Calculated properties

crystal, system, theory, remark, result
reaction Al(N(CH3)2)2(Cp)* → Al(N(CH3)2)(Cp)* + N(CH3)2* on Al-terminated RuAl(100), -, rev-vdW-DF2, this method missed its lab check, "E_TS − E_IS, with the adsorbed reactant as initial state 0.85 eV; TS energy vs. gas-phase reactant -2.31 eV"
amorphous In-Ga-Zn oxide (In:Ga:Zn = 1:2:1), "O atom (bonded to 2 Ga and 1 Zn; 3.28 Å from the defect) at an O vacancy (charge +2; the missing O was bonded to 2 Ga and 1 Zn; nearest metals Zn at 2.2 Å, Ga at 2.3 Å, Ga at 2.3 Å, Ga at 3.0 Å and Ga at 3.2 Å)", r2SCAN, such values missed their lab check; a learned potential made the glass, oxygen-17 quadrupolar coupling C_Q 5.00 MHz; asymmetry η_Q of the quadrupole coupling tensor 0.49
a-In-Ga-O (cation ratio In:Ga = 1:5), "O atom (bonded to 2 In and 2 Ga; 3.97 Å from the defect) at interstitial H (charge -1; as H on metal; nearest metals Ga at 1.7 Å, In at 2.3 Å, Ga at 2.5 Å, In at 2.8 Å and In at 3.1 Å)", HSE06 on r²SCAN geometries, such values missed their lab check; a learned potential made the glass; usually not the lowest form at this charge, oxygen-17 quadrupolar coupling C_Q -3.10 MHz
gas-phase dissociation BMe(OH)2 → B(OH)2 + CH3, -, CCSD(T)//ωB97X-D3(BJ), not checked against measurements, D_0 4.47 eV